Calculated properties

* beryllium-doped wurtzite ZnO (25% of cation sites), (0001) film, in-plane biaxial strain 0%, a single quasi-random Zn36Be12O48 configuration: DFT (PBEsol) (remark: the same calculation in HSE06 missed its lab check) theoretical energy band gap (counting any defect levels) 1.6 eV
* wurtzite GaN with Mg on 37.5% of the cation sites and W on 12.5% of the cation sites, stress-free, one quasi-random Ga24Mg18W6N48 cell: HSE06 hybrid DFT (remark: this method missed its lab check) theoretical energy band gap (counting any defect levels) 1.2 eV
* lanthanum-doped wurtzite AlN (25% of cation sites), zero pressure, one Al36La12N48 SQS: HSE06 on r2SCAN+rVV10 geometries (remark: this method missed its lab check) theoretical energy band gap (counting any defect levels) 3.1 eV
* Lu-substituted Al0.67Sc0.33N in the rocksalt structure (Lu cation-site fraction 4.17%), zero pressure, one Al30Sc16Lu2N48 SQS: DFT (PBEsol) (remark: the same calculation in HSE06 missed its lab check) theoretical energy band gap (counting any defect levels) 1.0 eV
* anatase TiO2 supercell of 8 formula units with 4 Ga and 4 Ta substituting for Ti, most stable configuration found, cell and ions fully relaxed, P2/c symmetry: HSE06 on r2SCAN+rVV10 geometries (remark: not checked against measurements) theoretical energy band gap 5.2 eV
* a 4-layer stack of WSe2 in AbA CaC AcA CaC stacking, sites lettered from the bottom, anions in capitals: rev-vdW-DF2 (remark: not checked against measurements) theoretical energy band gap 1.1 eV
* a 4-layer stack of BN in Ab Bc Ca Ab stacking, sites lettered from the bottom, anions in capitals: r2SCAN+rVV10 (remark: not checked against measurements) theoretical energy band gap 4.7 eV
* LaScO3 perovskite, (111)-oriented film under +2% biaxial strain, space group P21/c: HSE06 on r2SCAN+rVV10 geometries (remark: not checked against measurements) theoretical energy band gap 5.9 eV